1. orthorhombic TaMo$_{3}$ (#71): DFT-PBEsol atomic volume 15.8 A^3/atom
2. tetragonal Mg$_{3}$CdCu$_{2}$ (#123): DFT-PBEsol lowest ω$_{opt}$(Γ) (< 0 if imaginary) 79.76 cm^-1, phonon resistivity ρ$_{ph}$ perpendicular to c at T = 300 K 4.740 μΩ cm, phonon-limited resistivity along the c axis at 300 K 5.038 μΩ cm, dimensionless electron–phonon coupling λ$_{el}$-ph 0.289, mean free path of electrons at 300 K 19.83 nm
3. tetragonal BaYS$_{2}$F (#123): DFT-PBEsol formation energy per atom -2.69 eV atom⁻¹
4. InGa2AlSb4 (P-42m), +1% biaxial strain in the (001) plane: SevenNet-l3i5 (machine-learned potential) energy relative to the unstrained structure 0.934 meV/atom, average in-plane normal stress (+ tensile, − compressive) 0.478 GPa
5. orthorhombic Zr$_{2}$AgIn (#47): HISS calculated E$_{gap}$ 0.00 eV
6. trigonal Mo$_{3}$S$_{3}$Se$_{2}$Te (#156), +0.8% uniaxial strain along [1-100]: PET-OMAD-S+D3(BJ) (machine-learned potential) atomic volume 18.0 A^3/atom
7. MgZnIn4O8 (F-43m), -2.25% uniaxial strain along [111]: DFT-PBEsol lowest ω$_{opt}$(Γ) (< 0 if imaginary) 75.35 cm^-1, lattice thermal conductivity (κ$_{xx}$ + κ$_{yy}$ + κ$_{zz}$)/3 at 300 K 17.16 W m-1 K-1, κ$_{L}$ (⊥ c, 300 K) 17.25 W m-1 K-1, phonon thermal conductivity along the c-axis at 300 K 17.00 W m-1 K-1, orientation-averaged phonon thermal conductivity at 300 K for isotopically pure material 17.27 W m-1 K-1
8. tetragonal TiNiCuSi$_{2}$ (#119): SevenNet-0 (machine-learned potential) C11 136.1 GPa, C12 184.6 GPa, C13 140.8 GPa, C33 240.2 GPa, C44 36.17 GPa
9. orthorhombic TiTaGe (#59): optB88-vdW (remark: doubtful: it includes the strain energy of another functional's geometry) formation energy per atom -0.37 eV atom⁻¹
10. SrSi2 (P-3m1): PET-OMat-S (machine-learned potential) lowest ω$_{opt}$(Γ) (< 0 if imaginary) 152.8 cm^-1
11. orthorhombic ScPtPdIn (#44): DFT-HSE06 electronic DOS in a window of about ±0.4 eV centered on the Fermi energy 0.383 states/eV per atom
12. LaPdGa2Si (Imm2): DFT-PBEsol (remark: without LO-TO splitting) maximum zone-center phonon frequency (no LO-TO splitting) 336 cm^-1
13. cubic HfRuCoSi (#216): MACE-MPA-0 (machine-learned potential) longitudinal wave velocity of the polycrystalline aggregate 5.268 km/s, isotropic aggregate V$_{S}$ 2.416 km/s, θ$_{D}$ from the mean sound velocity 336.9 K
14. triclinic Cu$_{2}$TlAlS$_{3}$Se (#1): DFT-PBEsol (remark: without LO-TO splitting) maximum zone-center phonon frequency (no LO-TO splitting) 406 cm^-1
15. CuInSSe (I212121), -0.75% uniaxial strain along [001]: CHGNet 0.3.0 (machine-learned potential) lowest ω$_{opt}$(Γ) (< 0 if imaginary) 38.88 cm^-1
16. cubic ScTiMn$_{4}$ (#216), -3% biaxial strain in the (111) plane, other dimensions held: DFT-PBEsol mean distance to the closest neighbouring atom 2.452 angstrom, shortest bond length from Ti to its first coordination sphere 2.717 angstrom, maximum distance from Ti to its first-shell neighbors 2.913 angstrom
17. trigonal SnPt$_{2}$Se$_{6}$ (#164), +1% biaxial strain in the (0001) plane: HSE06+D3(BJ) atomic volume 21.1 A^3/atom
18. CrAlH6 (R-3): mBJ net magnetic moment μ 0.38 μB per atom
19. cubic CsRbSe (#216): DFT-PBEsol (remark: without LO-TO splitting) maximum zone-center phonon frequency (no LO-TO splitting) 94 cm^-1
20. Ba2ZnTe2F2 (P-4m2), +2.25% shear strain between [001] and [100]: AK13 mean high-frequency relative permittivity 4.788, directionally averaged long-wavelength refractive index 2.188
21. cubic Rb$_{3}$SeO$_{4}$H (#215): DFT-PBEsol atomic volume 21.6 A^3/atom
22. MgRu2ZnGa2 (P-3m1): DFT-r2SCAN atomic volume 14.3 A^3/atom
23. orthorhombic Rh$_{2}$Sn$_{3}$Pb (#42), at 12 GPa: DFT-r2SCAN maximum distance from Sn to its first-shell neighbors 3.503 angstrom, relative volume change -8.156 %
24. trigonal SrAl$_{2}$C$_{2}$ (#164): WC formation energy per atom -0.18 eV atom⁻¹